First-principles data

Within harmonic transition-state theory on r²SCAN+rVV10//rev-vdW-DF2, SiH2N(CH3)2* dissociation to SiHN(CH3)2* + H* at the (321) surface of molybdenum (remark: the same calculation in rev-vdW-DF2 missed its lab check on barriers) is found to have a log10(kf/s⁻¹) at 200 °C of 12.6, a log10(kf/s⁻¹) at 300 °C of 12.7, a log10(kf/s⁻¹) at 400 °C of 12.8 and a log10(k_rev/s⁻¹) at 300 °C, per site at unit coverages of 6.7.
Within harmonic transition-state theory on optB88-vdW//rev-vdW-DF2, the reaction CH2NH* → CH2* + NH* on Si-terminated IrSi(011) (axes b < a < c) (remark: the same calculation in rev-vdW-DF2 missed its lab check on barriers) is found to have a log10(kf/s⁻¹) at 200 °C of -3.6, a log10(kf/s⁻¹) at 300 °C of -0.5, a log10(kf/s⁻¹) at 400 °C of 1.7, a log10(k_rev/s⁻¹) at 300 °C, per site at unit coverages of 4.2 and a log10 of the reaction probability per incident gas molecule at 300 °C of -4.9.
Within harmonic transition-state theory on r²SCAN+rVV10//rev-vdW-DF2, splitting of chemisorbed SiFI into adsorbed SiF and an iodine adatom on Si-terminated CoSi2(111) (remark: the same calculation in rev-vdW-DF2 missed its lab check on barriers) is found to have a log10(kf/s⁻¹) at 200 °C of 9.9, a log10(kf/s⁻¹) at 300 °C of 10.4, a log10(kf/s⁻¹) at 400 °C of 10.8 and a log10(k_rev/s⁻¹) at 300 °C, per site at unit coverages of 5.0.
Within harmonic transition-state theory on optB88-vdW//rev-vdW-DF2, RuH2(PF3)* dissociation to RuH(PF3)* + H* at the (0001) surface of ruthenium (remark: the same calculation in rev-vdW-DF2 missed its lab check on barriers; the barrier may be too low, as DFT didn't follow the whole path) is found to have a log10(kf/s⁻¹) at 200 °C of 12.0, a log10(kf/s⁻¹) at 300 °C of 12.2 and a log10(kf/s⁻¹) at 400 °C of 12.3.
Within harmonic transition-state theory on optB88-vdW//rev-vdW-DF2, the reaction cyclo[CH(O)CH2CH2CHCHCH2CH2CH]* → cod* + O* on Ir(111) (cod: 1,5-cyclooctadiene) (remark: the same calculation in rev-vdW-DF2 missed its lab check on barriers) is found to have a log10(kf/s⁻¹) at 200 °C of 3.2, a log10(kf/s⁻¹) at 300 °C of 5.0, a log10(kf/s⁻¹) at 400 °C of 6.3 and a log10(k_rev/s⁻¹) at 300 °C, per site at unit coverages of 2.3.
Within harmonic transition-state theory on r²SCAN+rVV10//rev-vdW-DF2, the reaction RhO(EtCp)* → Rh(EtCp)* + O* on Rh(211) (remark: the same calculation in rev-vdW-DF2 missed its lab check on barriers; a bond is so stretched that an adsorbate may be little more than its pieces; the barrier may be far too high, as the path may not begin at the reactant's lowest pose; the slab's lower magnetic state isn't used) is found to have a log10(kf/s⁻¹) at 200 °C of 6.6, a log10(kf/s⁻¹) at 300 °C of 7.7 and a log10(kf/s⁻¹) at 400 °C of 8.5.
Within harmonic transition-state theory on r²SCAN+rVV10//rev-vdW-DF2, HCN(a) → CH(a) + N(a) on RhAl(110)-Al/Rh (remark: the same calculation in rev-vdW-DF2 missed its lab check on barriers) is found to have a log10(kf/s⁻¹) at 200 °C of -7.5, a log10(kf/s⁻¹) at 300 °C of -4.0, a log10(kf/s⁻¹) at 400 °C of -1.5, a log10(k_rev/s⁻¹) at 300 °C, per site at unit coverages of 2.3 and a log10 of the reaction probability per incident gas molecule at 300 °C of -7.3.
Within harmonic transition-state theory on r²SCAN+rVV10//rev-vdW-DF2, the reaction HCO* → CO* + H* on Si-terminated tetragonal WSi2(112) (remark: the same calculation in rev-vdW-DF2 missed its lab check on barriers) is found to have a log10(kf/s⁻¹) at 200 °C of 2.2, a log10(kf/s⁻¹) at 300 °C of 4.4, a log10(kf/s⁻¹) at 400 °C of 6.0 and a log10(k_rev/s⁻¹) at 300 °C, per site at unit coverages of 4.2.
Within harmonic transition-state theory on optB88-vdW//rev-vdW-DF2, Al–I bond cleavage (Al(N(CH3)2)2I* → Al(N(CH3)2)2* + I*) on the Al termination of γ-TiAl(110) (remark: the same calculation in rev-vdW-DF2 missed its lab check on barriers) is found to have a log10(kf/s⁻¹) at 200 °C of 10.0, a log10(kf/s⁻¹) at 300 °C of 10.5, a log10(kf/s⁻¹) at 400 °C of 10.8, a log10(k_rev/s⁻¹) at 300 °C, per site at unit coverages of 11.1 and a log10 of the reaction probability per incident gas molecule at 300 °C of 0.0.
the reaction Al(CH3CH(CH2)CH3)3Cl* → Al(CH3CH(CH2)CH3)3* + Cl* on Al-terminated RuAl(100) was studied in harmonic transition-state theory on optB88-vdW//rev-vdW-DF2 (remark: the same calculation in rev-vdW-DF2 missed its lab check on barriers), where its log10(kf/s⁻¹) at 200 °C equals 4.2, its log10(kf/s⁻¹) at 300 °C equals 5.8, its log10(kf/s⁻¹) at 400 °C equals 6.9 and its log10(k_rev/s⁻¹) at 300 °C, per site at unit coverages equals 7.0.
Within harmonic transition-state theory on rev-vdW-DF2, the reaction cyclo[C(CHCH3)CHCHCHCH]* + O* → cyclo[C(CHCH2)CHCHCHCH]* + OH* on Co(0001) (remark: this method missed its lab check on barriers) is found to have a log10(kf/s⁻¹) at 200 °C, per site at unit coverages of 3.8, a log10(kf/s⁻¹) at 300 °C, per site at unit coverages of 5.4, a log10(kf/s⁻¹) at 400 °C, per site at unit coverages of 6.5 and a log10(k_rev/s⁻¹) at 300 °C, per site at unit coverages of 5.1.
the reaction H2O* + F* → HF* + OH* on Al-terminated θ-CuAl2(001) was studied in harmonic transition-state theory on RPBE//rev-vdW-DF2 (remark: a lower minimum lies just before the saddle), where its log10(kf/s⁻¹) at 200 °C, per site at unit coverages equals 6.0, its log10(kf/s⁻¹) at 300 °C, per site at unit coverages equals 7.3 and its log10(kf/s⁻¹) at 400 °C, per site at unit coverages equals 8.3.
Within harmonic transition-state theory on optB88-vdW//rev-vdW-DF2, splitting of chemisorbed CH2CHCH into adsorbed CHCHCH and a hydrogen adatom on Si-terminated NiSi2(111) (remark: the same calculation in rev-vdW-DF2 missed its lab check on barriers) is found to have a log10(kf/s⁻¹) at 200 °C of 1.0, a log10(kf/s⁻¹) at 300 °C of 3.1, a log10(kf/s⁻¹) at 400 °C of 4.5 and a log10(k_rev/s⁻¹) at 300 °C, per site at unit coverages of 5.4.
CH3NH2(a) → CH3NH(a) + H(a) on IrAl(110)-Al/Ir was studied in harmonic transition-state theory on r²SCAN+rVV10//rev-vdW-DF2 (remark: the same calculation in rev-vdW-DF2 missed its lab check on barriers), where its log10(kf/s⁻¹) at 200 °C equals 2.7, its log10(kf/s⁻¹) at 300 °C equals 4.6, its log10(kf/s⁻¹) at 400 °C equals 5.9, its log10(k_rev/s⁻¹) at 300 °C, per site at unit coverages equals 2.1 and its log10 of the reaction probability per incident gas molecule at 300 °C equals -1.5.
the reaction Al(C2H5)2* + TiI4* → Al(C2H5)2I* + TiI3* on Al-terminated Al3Ti(110) was studied in harmonic transition-state theory on rev-vdW-DF2 (remark: this method missed its lab check on barriers; the saddle is only one stage's, and another may be higher; DFT didn't follow the whole path), where its log10(kf/s⁻¹) at 200 °C, per site at unit coverages equals 9.8, its log10(kf/s⁻¹) at 300 °C, per site at unit coverages equals 10.2, its log10(kf/s⁻¹) at 400 °C, per site at unit coverages equals 10.4 and its log10(k_rev/s⁻¹) at 300 °C, per site at unit coverages equals 10.4.
Within harmonic transition-state theory on r²SCAN+rVV10//rev-vdW-DF2, the transfer of one hydrogen atom from C2H2* to the surface, leaving CHC*, on I-modified NiAl(110) (Al/Ni-terminated, 3.2 preadsorbed I/nm²) (0.94 nm² of surface per periodic cell) (remark: the same calculation in rev-vdW-DF2 missed its lab check on clean surfaces' barriers; the barrier may be too high, as the path starts above the reactants' lowest state) is found to have a log10(kf/s⁻¹) at 200 °C of -2.2, a log10(kf/s⁻¹) at 300 °C of 0.5, a log10(kf/s⁻¹) at 400 °C of 2.5 and a log10(k_rev/s⁻¹) at 300 °C, per site at unit coverages of 3.1.
the reaction Mo(N(CH3)2)3N* + H* → Mo(N(CH3)2)2N* + HN(CH3)2* on Mo/N-terminated β-Mo2N(001) was studied in harmonic transition-state theory on rev-vdW-DF2 (remark: this method missed its lab check on barriers), where its log10(kf/s⁻¹) at 200 °C, per site at unit coverages equals -3.4, its log10(kf/s⁻¹) at 300 °C, per site at unit coverages equals -0.6, its log10(kf/s⁻¹) at 400 °C, per site at unit coverages equals 1.5 and its log10(k_rev/s⁻¹) at 300 °C, per site at unit coverages equals 0.3.
Within harmonic transition-state theory on r²SCAN+rVV10//rev-vdW-DF2, the reaction TiBr* + H* → Ti* + HBr* on Si-terminated TiSi(210) (axes b < c < a) (remark: the same calculation in rev-vdW-DF2 missed its lab check on barriers; no saddle, and the path may rise further) is found to have a log10(kf/s⁻¹) at 200 °C, per site at unit coverages of -13.0, a log10(kf/s⁻¹) at 300 °C, per site at unit coverages of -8.2, a log10(kf/s⁻¹) at 400 °C, per site at unit coverages of -4.8 and a log10(k_rev/s⁻¹) at 300 °C, per site at unit coverages of 12.7.
the reaction AlH(iPr-amd)* → AlH* + iPr-amd* on Al/Co-terminated CoAl(110) (iPr-amd: N,N'-diisopropylacetamidinate) was studied in harmonic transition-state theory on RPBE//rev-vdW-DF2 (remark: a much lower path may exist; DFT didn't follow the whole path), where its log10(kf/s⁻¹) at 200 °C equals -25.0, its log10(kf/s⁻¹) at 300 °C equals -18.9, its log10(kf/s⁻¹) at 400 °C equals -14.6 and its log10(k_rev/s⁻¹) at 300 °C, per site at unit coverages equals 2.4.